First-principles data

formula & symmetry & case & method & remark & result & expt. \\
\hline
MoWO6 & - & two-dimensional crystal, uniaxial ε = -1.2% along the shortest lattice translation & GGA-PBEsol & doubtful & electron affinity (EA) 6.87 eV & - \\
orthorhombic NaIO2H2 & Cmcm, #63 & - & GGA-PBEsol & doubtful & hole effective mass (harmonic mean over directions) 1.042 m0 & - \\
8H-ZnS & P6_3mc, #186 & (0001) plane strained biaxially by +2% & GLLB-SC & - & hole effective mass (harmonic mean over directions) 0.427 m0 & unstrained ZnS (phase not stated): hole mass 0.59 m_e \\
orthorhombic NiPt2Pd & Pmmm, #47 & - & EAM (force field) & without LO-TO splitting & highest optical phonon frequency at Γ 218 1/cm & - \\